Calculated properties

Task: estimate the HSE06 on r2SCAN geometries result for an O atom (bonded to 1 In, 1 Ga and 1 Zn; 3.90 Å from the defect) at interstitial H (charge +1; as a hydroxyl; nearest metals Ga at 2.4 Å, Ga at 2.6 Å, In at 2.7 Å, In at 2.8 Å and In at 2.8 Å) in amorphous InGaZnO4 (remark: such values missed their lab check; a learned potential made the glass).
Answer: quadrupole coupling C_Q of ¹⁷O -5.74 MHz